With DFT (r2SCAN), we obtain for the Mg_Ru-O_i pair in ruthenium metal in P6₃/mmc (supercell of 96 sites, pair distance 3.11 Å, 2 shared host neighbours, O with 4 neighbouring Ru) a d_min(O-Ru) of 1.88 Å.